Task: estimate the CCSD(T) with measured sublimation enthalpies result for the reaction Mo(CO)6(g) + 2 O3(g) → Mo(s) + 6 CO2(g).
Answer: 298 K reaction enthalpy -17.82 eV

Task: estimate the ωB97M-V with measured sublimation enthalpies result for the reaction Ru(C6H6)(chd)(g) + 5 CH3CH(CH3)OH(g) → Ru(s) + 5 CH3C(CH3)O(g) + 6 C2H4(g) (chd: 1,3-cyclohexadiene) (remark: this method missed its lab check).
Answer: 298 K reaction enthalpy 3.09 eV

Q: What does ωB97M-V with measured sublimation enthalpies give for the reaction Ir(MeCp)(chd)(g) + 9/4 CH3OH(g) → Ir(s) + 6 C2H4(g) + 9/4 CO(g) (chd: 1,3-cyclohexadiene) (remark: this method missed its lab check)?
A: The 298 K reaction enthalpy is 3.21 eV.

Task: estimate the ωB97M(2) with measured sublimation enthalpies and rev-vdW-DF2's formation energy of the solid result for the reaction MoOCl4(g) + 4 SiHCl3(g) + 3 H2(g) → MoSi2(s) + SiCl4(g) + SiCl3OH(g) + 9 HCl(g) (remark: the same calculation in ωB97M-V missed its lab check).
Answer: 298 K reaction enthalpy 0.86 eV

Task: estimate the ωB97M(2) with measured sublimation enthalpies and rev-vdW-DF2's formation energy of the solid result for the reaction TiI4(g) + 4 SiH3N(CH3)2(g) → TiSi2(s) + 4 CH3NCH2(g) + 2 SiI2(g) + 8 H2(g) (remark: the same calculation in ωB97M-V missed its lab check).
Answer: 298 K reaction enthalpy 8.07 eV

Q: What does ωB97M-V with measured sublimation enthalpies give for the reaction Rh(EtCp)(chd)(g) + 39/2 O3(g) → Rh(s) + C6H6(g) + 7 CO2(g) + 39/2 O2(g) + 11/2 H2O(g) (chd: 1,3-cyclohexadiene) (remark: this method missed its lab check)?
A: The 298 K reaction enthalpy is -79.78 eV.

Task: estimate the ωB97M-V with measured sublimation enthalpies and rev-vdW-DF2's formation energy of the solid result for the reaction Co(CH2CHCH2)(CO)3(g) + 4 SiH3Cl(g) → CoSi2(s) + CH3CHCH2(g) + 2 SiCl2(g) + 3 CO(g) + 11/2 H2(g) (remark: this method missed its lab check).
Answer: 298 K reaction enthalpy 0.61 eV

Q: What does CCSD(T) with measured sublimation enthalpies and rev-vdW-DF2's formation energy of the solid give for the reaction Ti(N(CH3)2)2Cl2(g) + 11/3 Al(C2H5)3(g) → Al3Ti(s) + 2/3 AlCl3(g) + 2 CH3NCH2(g) + 11 C2H4(g) + 13/2 H2(g)?
A: The 298 K reaction enthalpy is 10.29 eV.

Q: What does ωB97M-V with measured sublimation enthalpies and rev-vdW-DF2's formation energy of the solid give for the reaction Ni(PF3)4(g) + 1/2 [AlCl3]2(g) + 3/2 H2(g) → NiAl(s) + 4 PF3(g) + 3 HCl(g) (remark: this method missed its lab check)?
A: The 298 K reaction enthalpy is 3.53 eV.